intermetallic ScAg2 in I4/mmm, relaxed using the r2SCAN functional / LAK + Boltzmann transport with a constant relaxation time (remark: the same calculation in r2SCAN missed its lab check on Hall coefficients for a constant mean free path; the mean Hall coefficient's sign depends on the scattering that is assumed) / ordinary R_H (B ∥ a, B → 0, 295 K) -3.12 ×10⁻¹⁰ m³/C / ordinary Hall resistivity per unit field ρ_H/B at 295 K for weak B along c (negative for electron-like conduction) 1.33 ×10⁻¹⁰ m³/C / orientation-averaged normal Hall coefficient at 295 K (low field, negative for n-type conduction) -1.64 ×10⁻¹⁰ m³/C
Mg-Hf co-doped wurtzite AlN with 8.33% Mg and 8.33% Hf on the cation sites, 0 GPa, Al40Mg4Hf4N48 quasirandom supercell, single configuration, one polar domain / LDA (remark: the same calculation in r2SCAN+rVV10 missed its lab check) / d33 piezoelectric coefficient 10.6 pm/V / d31 piezoelectric coefficient -4.1 pm/V / d15 piezoelectric coefficient -3.3 pm/V / effective piezoelectric coefficient d33,f of a clamped film along c 7.14 pm/V
monoclinic HfO2(001) between TaN(001) electrodes, model's 7 N atoms bonded to five Ta and one Hf in the electrode in a stack / PBEsol on r²SCAN geometries (remark: atoms' shifts narrowly missed their lab check; one small model of the interface; the stack has a lower, rebuilt form) / mean initial-state N 1s BE shift vs. the mean BE inside the electrode 0.07 eV / lower end of the range of initial-state N 1s XPS shifts relative to the mean line within the electrode -0.30 eV / highest N 1s binding energy shift without final-state screening, with zero at the mean line in the electrode interior 0.35 eV
OH-covered wurtzite ZnO(0001) with 5.6 bridging OH groups per nm², reaction O-H* + SnI4 → O-SnI3* + HI (first ligand exchange), periodic surface cell, 1.08 nm² / rev-vdW-DF2//r²SCAN+rVV10 (remark: not checked against measurements; the polar slab has an unscreened field) / E_ads before reaction (negative = bound) -2.52 eV / ΔE_rxn from the separated reactants to the separated products -0.77 eV / energy change from separated reactants to products still adsorbed on the surface -0.93 eV / product desorption energy 0.16 eV
clean, distorted cubic TaN(100) surface, P atom (bonded to 3 H, and to Ta of the surface) of intact adsorbed PH3, coverage = 0.65/nm2 / RPBE ΔSCF on r²SCAN+rVV10 geometries (remark: its lab check passed, but had no case like this; the thin slab distorts; the surface is metastable, as it has a lower form; the slab is probably too thin, so it may be 0.4 eV off) / binding energy E_b of the phosphorus 2p3/2 level with respect to the Fermi energy after calibration to one experimental line 131.73 eV
isolated neutral Si–Zr atom pair, lowest-energy state found, with respect to the isolated atoms / scalar-relativistic MP2 (remark: not checked against measurements) / E_int at R = 2 Å -1.595 eV / E_int at R = 2.2 Å -3.059 eV
gaseous NbCl5, name: niobium pentachloride / ωB97X-D3(BJ) / shortest centre–ligand Nb–Cl bond distance 2.254 Å / maximum Nb–Cl distance (central atom to ligand) 2.304 Å / θ_min(Cl–Nb–Cl) 90 degrees / largest ∠Cl–Nb–Cl 180 degrees
Si-I, interstitial gold (Au_i), q = +1, without phonon-carrier scattering / r²SCAN + T-matrix and Boltzmann transport (remark: this method missed its lab check on dopants that give free carriers; rough, as it's largely extrapolated to long waves; rough, as an atom is too loosely held to be harmonic) / k_L (300 K, defect conc. 1e21 cm⁻³) 11.0 W/mK
β-Si3N4(0001) with 6.0 NH2 and 6.0 NH per nm², band of the N-C stretch of CH3 bonded to N (mixed with the skeletal bend at N bonded to two C and Hf; the highest in wavenumber of 3 such; one mode per cell) at the reacting site after the step N-H* + Hf(NEtMe)4 → N-Hf(NEtMe)3* + HNEtMe, 1.5 nm² cell / r²SCAN+rVV10 (remark: the product may have lower forms) / bond length averaged over the stretching bonds 1.451 Å / interatomic force constant along the bond axis, from the Cartesian Hessian 19.5 eV/Å² / assigned motion's contribution to the vibrational band 21 %
reaction SiH3N(CH3)2* → SiH2N(CH3)2* + H* on Ni-terminated δ-Ni2Si(100) (axes b < a < c) precovered with 1.3 iPr-amd per nm², 1.57 nm² cell, iPr-amd: N,N'-diisopropylacetamidinate / harmonic transition-state theory on RPBE//rev-vdW-DF2 (remark: the surface itself rearranges; the layer rearranges into a higher form than its reference, and a lower one may exist; may be too fast, as any rise to the separated fragments isn't counted) / decadic logarithm of the forward rate coefficient in s⁻¹ at 200 °C 7.7 / decadic logarithm of the forward rate coefficient in s⁻¹ at 300 °C 8.4 / decadic logarithm of the forward rate coefficient in s⁻¹ at 400 °C 9.0
gas-phase reaction SiCl3CH3 → CH3 + SiCl3 / rev-vdW-DF2//PBE0-D3(BJ) (remark: not checked against measurements) / reaction enthalpy at 298 K 369.0 kJ mol⁻¹
Ru(0001) with Ga on 1/4 of the lattice sites of the first layer / RPBE (remark: the added element's arrangement is assumed) / electron work function 4.63 eV
MoF6 adsorbed on bare Mo(110), coverage 0.89 per nm², reacted: split into MoF4 (on Mo) and 2 × F (on Mo), 2 Mo-F bonds opened / rev-vdW-DF2 (remark: the same calculation in r2SCAN+rVV10 missed its lab check; other products may be lower) / energy of reactive adsorption from the gas phase, negative for exothermic adsorption -5.21 eV
AlCl3 on bare CoSi2(111) terminated by a Si-Co-Si trilayer, intact molecule, surface coverage 0.91 nm^-2 / r²SCAN+rVV10 / length of the shortest adsorbate-to-surface Al-Co bond 2.36 Å / length of the shortest adsorbate-to-surface Cl-Si bond 2.34 Å / largest Δr(Al–Cl) upon adsorption 0.220 Å
wurtzite AlN with Mg on 33.3% of the cation sites and Ta on 16.7% of the cation sites, stress-free, one quasi-random Al24Mg16Ta8N48 cell / r²SCAN+rVV10 / effective coordination number of nitrogen 3.8 / average bond length of N 1.949 Å
charge-compensated Al/Si co-doped polar orthorhombic ZrO2 (Pca2_1) with Al on 6.25% and Si on 3.12% of cation sites and vacancies on 1.56% of O sites, fully relaxed, single Zr29Al2SiO63 SQS / PBEsol (remark: not checked against measurements; the polar phase is strongly distorted) / bulk modulus (Voigt–Reuss–Hill average) 193 GPa / Hill shear modulus, G_H 70 GPa
gaseous Ru(dmae)⁻, quintet, anion of: (2-dimethylaminoethoxo)ruthenium / ωB97M-V//ωB97X-D3(BJ) (remark: the singlet is spin-contaminated, so the true gap may differ much) / E_el(S = 0) − E_el(S = 2) 0.33 eV
interstitial O in amorphous In-Ga-Zn oxide (In:Ga:Zn = 10:1:1), at a site where it rests at charge 0 as a peroxide ion, with O bonded to Zn at 2.10 Å, In at 2.28 Å, and O bonded to In at 2.18 Å, In at 2.19 Å, In at 2.37 Å, Fermi level at the conduction band minimum, against ½O2 / HSE06 (relaxed in HSE06) (remark: a learned potential made the glass; not checked against measurements, and a related check on crystals missed; one site in one model) / energy required to form the defect in charge state 0 1.05 eV
wurtzite GaN in P63mc, Cl migration by the interstitial mechanism, path: the lowest for long-range travel, charge +1 / PBEsol (remark: not checked against measurements) / migration energy 0.88 eV
a free-standing (-201) film of 6 cation layers cut from β (C2/m) Ga2O3, indexed on a 12.2 × 3.0 × 5.8 Å cell, bare / r²SCAN+rVV10 (remark: not checked against measurements) / mean Bader charge of the cations in cation layer 1, counted inward from the surface and averaged over the two faces 1.93 e / mean Bader charge of the cations in cation layer 2, counted inward from the surface and averaged over the two faces 1.93 e / mean Bader charge of the cations in cation layer 3, counted inward from the surface and averaged over the two faces 1.95 e
gas-phase dissociative ionization e⁻ + AlH2(NEtMe2) → AlH(NEtMe2) + H⁺ + 2 e⁻ / PBE0-D3(BJ)//ωB97X-D3(BJ) (remark: not checked against measurements) / 0 K thermochemical threshold energy 16.16 eV
gaseous MnCp(CO)2(CNMe), CNMe: methyl isocyanide / ωB97M-V//PBE0-D3(BJ) / ground-state 2S+1 1
CCHCHCHCCHCHC* → CHCHCHC* + CCHCHC* on Rh(111) precovered with 4.0 N atoms/nm², cell cross-section 1.01 nm^2 / RPBE//rev-vdW-DF2 (remark: not checked against measurements; the layer rearranges into a higher form than its reference, and a lower one may exist) / reaction energy with each species adsorbed separately 0.30 eV
reaction Cu(iPr-amd)* + H* → Cu* + HiPr-amd* on Al-terminated θ-CuAl2(001), HiPr-amd: N,N'-diisopropylacetamidine, iPr-amd: N,N'-diisopropylacetamidinate / rev-vdW-DF2 (remark: this method missed its lab check; the saddle is only one stage's, and another may be higher; DFT didn't follow the whole path) / ΔE‡ from the separately adsorbed reactants 1.39 eV
tantalum carbide (TaC) in Fm-3m, O randomly substituted for C, 6% of C sites, equivalent to 2.9 per 100 total lattice sites / r²SCAN on PBEsol geometries / approximate Ta share of the projected DOS at the Fermi level 86 % / approximate C share of the projected DOS at the Fermi level 13 % / approximate O share of the projected DOS at the Fermi level 1 %
adsorbed N monomer on the clean (001) surface of beta-Mo2N / transition-state theory on r²SCAN+rVV10 with rev-vdW-DF2's prefactor (remark: this method missed its lab check on barriers; the slab's magnetism may be an artefact) / hop frequency per pathway in the easiest direction at 25 °C 1.2e-07 s⁻¹ / hop frequency per pathway in the easiest direction at 100 °C 0.0013 s⁻¹ / hop frequency per pathway in the easiest direction at 250 °C 47 s⁻¹ / hop frequency per pathway in the easiest direction at 400 °C 16000 s⁻¹
monoclinic ZrO2 in P21/c, hydrogen-fluorine pair (H_i–F_O), charge 0, at a 3-fold site of O, C1 symmetry, local vibrational mode: the highest of 3 / r²SCAN / H→D isotope shift of the defect's harmonic vibrational frequency -387.0 cm^-1 / H/D wavenumber ratio in the harmonic approximation on deuteration of the defect 1.390
low-density non-crystalline InGaZnO4 (mass density 4.75 g/cm³), O atom (bonded to 1 In, 1 Ga and 1 Zn at 1.85 to 2.12 Å), sample 1, generated by quenching, no defect introduced / r²SCAN (remark: such values missed their lab check; a learned potential made the glass) / ¹⁷O quadrupolar coupling constant C_Q 3.68 MHz / asymmetry parameter of the nuclear quadrupole interaction 0.54
amorphous In-Ga-Zn-O (In:Ga:Zn = 2:1:2), In atom (bonded to 4 O at 2.03 to 2.08 Å), sample 4, generated by quenching, no defect introduced / r²SCAN (remark: such values missed their lab check, which had only other elements; a learned potential made the glass) / indium-115 quadrupolar coupling C_Q -170 MHz / asymmetry parameter of the nuclear quadrupole interaction 0.71
appearance of F⁺ from gaseous RuF2(NH2) under electron impact (co-products: RuF(NH2) + 2 e⁻) / r²SCAN-D4//ωB97X-D3(BJ) (remark: not checked against measurements; a ground state's spin is unsure) / 0 K thermochemical threshold energy 21.65 eV
amorphous In-Ga-Zn oxide (In:Ga:Zn = 1:3:6), O atom (bonded to 1 Ga and 2 Zn; 2.96 Å from the defect) at interstitial H (charge +1; as a hydroxyl; nearest metals Zn at 2.4 Å, Zn at 2.5 Å, Zn at 2.7 Å, Ga at 2.9 Å and In at 2.9 Å) / LAK on r²SCAN geometries (remark: such values missed their lab check; a learned potential made the glass) / ¹⁷O quadrupolar coupling constant C_Q 4.64 MHz
α-cristobalite SiO2(101) with 4.9 single silanols per nm², C atom (in C8H13HfO; bonded to 3 H and O) of the adsorbed product of the step O-H* + Hf(MeCp)2Me(OMe) → O-Hf(MeCp)Me(OMe)* + MeCpH, coverage 0.61 per nm² / PBEsol ΔSCF on r²SCAN+rVV10 geometries (remark: its lab check passed, but had no case like this; the product may have lower forms) / C 1s core ionization energy (relative to the vacuum level of the surface with no adsorbate, calibrated using one experimental peak) 291.84 eV